Calculated properties

ωB97X-D3(BJ) gives gaseous Mo(CH2CHCH2)3(CH3O) a dipole moment of 1.52 D.
r2SCAN ΔSCF on r2SCAN+rVV10 geometries gives a Cl atom (bonded to As of the surface) of reacted Cl2 (split into Cl (on As) and Cl (on Ga)) on bare GaAs(110) (coverage 0.74 per nm²) (remark: its lab check passed, but had no case like this; other products may be lower) a core-level Cl 2p3/2 binding energy (from the vacuum level of the adsorbate-free surface, calibrated to one measured line) of 203.68 eV.
transition-state theory with Eckart tunneling on ωB97M-V//ωB97X-D3(BJ) predicts that the gas-phase protolysis VOCl3 + HI → VOCl2I + HCl (remark: this method missed its lab check on rates) has a log10 of the rate constant in cm³ molecule⁻¹ s⁻¹ (100 °C, high-pressure limit) of -23.8, a log10 of the rate constant in cm³ molecule⁻¹ s⁻¹ (200 °C, high-pressure limit) of -21.5, a log10 of the rate constant in cm³ molecule⁻¹ s⁻¹ (300 °C, high-pressure limit) of -20.0 and a log10 of the rate constant in cm³ molecule⁻¹ s⁻¹ (400 °C, high-pressure limit) of -18.8.
LAK on r2SCAN geometries predicts that an O atom (bonded to 1 In, 1 Ga and 1 Zn; 2.78 Å from the defect) at an O vacancy with one H 2.0 Å away (charge -1; as H on metal; the missing O was bonded to 1 In and 2 Ga; the metals nearest to the vacant site are In at 1.5 Å, Ga at 2.0 Å, Ga at 2.6 Å, Zn at 3.3 Å and Ga at 3.4 Å) in a-InGaZnO (In:Ga:Zn = 2:3:1) (remark: such values missed their lab check; a learned potential made the glass; it may ionize in a larger cell; metals trap two of the electrons, and in HSE06 such forms are almost never as stable as charge +1) has a quadrupole coupling C_Q of ¹⁷O of 5.43 MHz.
HSE06 gives the H-vacancy pair (H_{i}–V_{Si}) in low quartz (silicon(IV) oxide) (net spin 0 μB at charge -1 and 1 μB at charge -2) (remark: a lower electronic state was found; one charge is never the lowest (negative U); one vibration describes it poorly; such barriers missed their lab check, and real ones can be far lower) a classical capture barrier from the configuration-coordinate curves (electron capture at charge -1) of 0.16 eV.
harmonic transition-state theory on RPBE//rev-vdW-DF2 predicts that the reaction Ni(tmeda)Cl2* + Si* → Ni(tmeda)Cl* + SiCl* on Ni/Si-terminated NiSi(111) precovered with 2.6 Si per nm² (1.54 nm² cell, tmeda: tetramethylethylenediamine) (remark: an adsorbed state may be short-lived; may be too fast, as any rise to the separated fragments isn't counted; further bonds break past the saddle) has a log10 of the forward rate constant in s⁻¹ (200 °C, per site at unit coverages) of 6.5, a log10 of the forward rate constant in s⁻¹ (300 °C, per site at unit coverages) of 7.6 and a log10 of the forward rate constant in s⁻¹ (400 °C, per site at unit coverages) of 8.4.
one-shot HSE06 on r2SCAN+rVV10 orbitals and geometries gives a freestanding (101)-oriented HfO2 thin film 8 cation layers thick, cut from the ferroelectric orthorhombic Pca2_1 phase (polar axis c, with 3 × (O replaced by 2 F) on each face per 36 Å² cell) (remark: not checked against measurements; includes the effect of the field from its faces' net charge; it may have no barrier to the lower form; only metastable) an excess energy per surface area (mean of both faces, relative to the crystal and free HF and H2O at 0 K) of -0.806 J/m² and an energy relative to the bulk monoclinic (P21/c) phase and free HF and H2O at 0 K of -156.9 meV per cation.
HSE06 ΔSCF on r2SCAN+rVV10 geometries gives a C atom (in C5H5Zr; bonded to H, 2 C and Zr; one of 5 alike) of the adsorbed product of the step O-H* + (O)2Zr(C5H5)(NMe2)* → (O)3Zr(C5H5)* + HNMe2 (earlier: ZrCp(NMe2)3 binds at O-H and loses NMe2 as HNMe2, then the grafted group loses NMe2 as HNMe2 to another O-H) on hydroxylated monoclinic ZrO2 (-111) facet with 4.5 μ-OH groups per nm² (coverage 0.75 per nm²) (remark: not checked against measurements; the product may have lower forms) a core-level C 1s binding-energy shift (relative to C bonded to H, 2 C and Zr in gaseous ZrCp(NMe2)3) of -0.26 eV.
rev-vdW-DF2//r2SCAN+rVV10 gives the reaction Co* + 2 Cl* + 2 HI(g) → CoI2(g) + 2 HCl(g) at the added Co atom (originally bonded to 4 Cl) on CoCl2(10-14) with one added CoCl2 unit (1.49 nm² cell) (remark: r2SCAN+rVV10 missed its lab check on which materials etch; its electronic state is in doubt) an overall reaction energy per atom removed of 0.85 eV.
PBEsol on HSE06 geometries predicts that the vacancy-Y pair (V_{N}–Y_{Al}) in w-aluminium nitride (charge -2, spin 1/2, about Cs symmetry, nucleus: Al with 3 N at 1.93 to 1.99 Å, 2.84 Å from the atom with the most spin, mean of 2 alike) (remark: the isotropic part lacks core polarization) has an isotropic ²⁷Al hyperfine coupling a of 278 MHz and an axial ²⁷Al hyperfine coupling b (A∥ = a + 2b) of 14.1 MHz.
PBEsol on HSE06 geometries predicts that an O vacancy (charge 0; 4.5 Å into the orthorhombic Hf0.5Zr0.5O2 from the interface; nearest its centre are Zr at 2.0 Å, Hf at 2.1 Å and Zr at 2.2 Å) in a stack of o-phase Hf0.5Zr0.5O2(100) on an amorphous SiO2 layer (remark: atoms' shifts narrowly missed their lab check; one small model of the interface; the alloy is an ordered stand-in) has an initial-state O 1s binding-energy shift caused by the defect (mean over 2 atoms 2.9 Å from the defect's centre, the lower in value of 2 sorts there) of 0.00 eV, an initial-state O 1s binding-energy shift caused by the defect (mean over 2 atoms 2.9 Å from the defect's centre, the higher in value of 2 sorts there) of 0.09 eV, an initial-state O 1s binding-energy shift caused by the defect (one atom 3.1 Å from the defect's centre) of 0.05 eV, an initial-state O 1s binding-energy shift caused by the defect (one atom 3.2 Å from the defect's centre) of 0.00 eV, an initial-state Hf 4f binding-energy shift caused by the defect (one atom 3.3 Å from the defect's centre) of -0.02 eV and an initial-state Hf 4f binding-energy shift caused by the defect (one atom 3.4 Å from the defect's centre) of -0.09 eV.
HSE06-D3//r2SCAN+rVV10 predicts that BF3 on GaN(0001), top Ga atoms three-quarters OH-terminated and one-quarter H2O-terminated (coverage 0.95 per nm², intact) (remark: not checked against measurements; the slab has an unscreened polarization field; the surface is metastable, as it has a lower form) has an adsorption energy (negative if bound) of -1.41 eV.
RPBE on r2SCAN geometries gives Li substituting for Ta in amorphous TaB2 (mean over sites) (remark: not checked against measurements; a learned potential made the glass; sites were chosen for an easy hop of the host's atom) a binding energy to a neighbouring Ta vacancy (positive if they attract) of -0.09 eV, a barrier to hop into a neighbouring Ta vacancy of 0.39 eV and an activation energy of the vacancy hop relative to Ta's own (barrier difference less binding) of -1.63 eV.
harmonic transition-state theory on RPBE//rev-vdW-DF2 predicts that the reaction (CH3)3CNH2* → CH3C(CH2)(CH3)NH2* + H* on Ru(0001) precovered with 1.3 dmbd per nm² (1.59 nm² cell, dmbd: 2,3-dimethylbutadiene) (remark: may be too fast, as any rise to the separated fragments isn't counted) has a log10 of the forward rate constant in s⁻¹ (200 °C) of 3.9, a log10 of the forward rate constant in s⁻¹ (300 °C) of 5.4 and a log10 of the forward rate constant in s⁻¹ (400 °C) of 6.5.
rev-vdW-DF2 gives CH3CH2O on MeCp-covered Rh(111) (MeCp coverage 1.9 nm⁻²) (1.57 nm² cell) a net Bader charge on the adsorbate of -0.46 e, a work function change on adsorption of -0.13 eV and a highest harmonic wavenumber of the adsorbate of 3004 cm-1.
DD-PBE0 on HSE06 geometries gives the Si-Ge pair (Si_{N}–Ge_{Si}) in β-trisilicon tetranitride (charge +2, spin 1/2, on the N site with 3 Si at a mean 1.74 Å, about Cs symmetry, nucleus: N with 3 Si at 1.73 to 1.74 Å, 3.32 Å from the atom with the most spin, mean of 2 alike) an isotropic ¹⁴N hyperfine coupling a of 12.9 MHz, an axial ¹⁴N hyperfine coupling b (A∥ = a + 2b) of 1.75 MHz, a quadrupole coupling eQVzz/h of ¹⁴N of -2.34 MHz and a net spin on the atom (in its Voronoi cell) of 0.036 electrons.
r2SCAN+rVV10 predicts that the band of the antisymmetric C-H stretch of CH3 bonded to N (2 modes per cell) at the reacting site after the step NMe2* → NMe* + CH3* (earlier: NMe2 is adsorbed alone) on clean Mo(110) surface (1.1 nm² cell) (remark: such values missed their lab check in r2SCAN+rVV10; the product may have lower forms) has a harmonic wavenumber of the band's lowest mode of 3043 cm-1 and a harmonic wavenumber of the band's highest mode of 3049 cm-1.
r2SCAN+rVV10 gives a single layer of NbOI2-structured NbOFCl with Cl and F alternating on the bridging sites and the metal atoms paired across Cl (second-lowest form kept from a search in a 2×1 cell, on the polar form's lattice, space group P2/m) (remark: not checked against measurements; only roughly relaxed, and may have returned to the polar or another known form) an energy relative to the polar form of -5 meV per 8-atom cell, a magnitude of the electrostatic potential step across it of 0.00 V and a thickness between its outer atomic planes of 3.90 Å.
r²SCAN gives an O atom (bonded to 3 Ga; 2.45 Å from the defect) at an O vacancy holding one H (charge +1; as H on metal; the missing O was bonded to 3 Ga; nearest metals Ga at 2.0 Å, Ga at 2.0 Å, Ga at 2.2 Å, Ga at 3.1 Å and Ga at 3.3 Å) in Ga2O3 with an amorphous structure (remark: such values missed their lab check; a learned potential made the glass) a quadrupole coupling C_Q of ¹⁷O of 6.04 MHz and a field-gradient asymmetry η of 0.20.
HSE06 gives the Li-vacancy pair (Li_{i}–V_{Ge}) in diamond-cubic germanium (net spin 1 μB at charge -2 and 0 μB at charge -3) (remark: from an extrapolated curve; such values missed their lab check) a relaxation energy (charge -2, from the geometry of charge -3) of 0.08 eV and a Huang Rhys factor (charge -2, from the geometry of charge -3) of 7.4.
harmonic transition-state theory on RPBE//rev-vdW-DF2 gives the reaction cyclo[CH(SiH)CHCHCHCH]* → (Cp)* + SiH* on Mo/Si-terminated tetragonal MoSi2(110) a log10 of the forward rate constant in s⁻¹ (200 °C) of 7.8, a log10 of the forward rate constant in s⁻¹ (300 °C) of 8.9, a log10 of the forward rate constant in s⁻¹ (400 °C) of 9.6 and a log10 of the backward rate constant in s⁻¹ (300 °C, per site at unit coverages) of 8.4.
rev-vdW-DF2 predicts that CH3CCHC* dissociation into CH2CCHC* + H* on ScSi(010) (Sc/Si termination, c < a < b setting) has a C-H distance in the transition state (breaking bond) of 1.96 Å, a magnitude of the transition state's imaginary frequency (rigid slab) of 642 cm-1, a net Bader charge on the adsorbate in the transition state of -2.39 e and a zero-point correction to the forward barrier of -0.17 eV.
HSE06 on r2SCAN+rVV10 geometries predicts that the P21/c monoclinic phase of HfO2 with La dopants on 6.25% of cation sites and V co-dopants on 6.25% (stress-free, one quasi-random Hf28La2V2O64 cell) (remark: not checked against measurements) has an energy relative to the polar Pca21 phase of -51.0 meV per formula unit.
r²SCAN gives an O atom (bonded to 4 In; 3.48 Å from the defect) at an O vacancy holding one H (charge +1; as H on metal; the missing O was bonded to 2 In and 2 Zn; nearest metals Zn at 1.8 Å, Zn at 2.0 Å, In at 2.1 Å, In at 3.0 Å and In at 3.7 Å) in non-crystalline In-Zn oxide of metal composition In:Zn = 2:1 (remark: such values missed their lab check; a learned potential made the glass; includes a lasting rearrangement of the glass) a quadrupole coupling C_Q of ¹⁷O of 1.65 MHz and a field-gradient asymmetry η of 0.74.